With N12-SX, we obtain for Zn2Hg2Se3Te in P3m1 a calculated direct band gap of 0.546 eV and a hole eff. mass (directional harmonic avg.) of 0.153 m0.
With HSE06@PBE, we obtain for BAl2PAs2 in #119 a calculated direct band gap of 1.767 eV.